Calculated properties

## Ca2Cu3 (Cmce)
r²SCAN results
volume-specific absorption cross-section σ_abs/V of a small sphere in H₂O (400–700 nm): 32 μm²/μm³
volume-specific absorption cross-section σ_abs/V of a small sphere in H₂O (700–1350 nm): 4.7 μm²/μm³

## Y₂NiRhAl (Imm2, No. 44)
r²SCAN results
volume-specific absorption cross-section σ_abs/V of a small sphere in H₂O (400–700 nm): 18 μm²/μm³
volume-specific absorption cross-section σ_abs/V of a small sphere in H₂O (700–1350 nm): 5.7 μm²/μm³

## Zr₂NiSi (Amm2, No. 38)
r²SCAN results
volume-specific absorption cross-section σ_abs/V of a small sphere in H₂O (400–700 nm): 18 μm²/μm³
volume-specific absorption cross-section σ_abs/V of a small sphere in H₂O (700–1350 nm): 4.8 μm²/μm³

## RbB6 (Pm-3m)
r²SCAN results
volume-specific absorption cross-section σ_abs/V of a small sphere in H₂O (400–700 nm): 6.9 μm²/μm³
volume-specific absorption cross-section σ_abs/V of a small sphere in H₂O (700–1350 nm): 40 μm²/μm³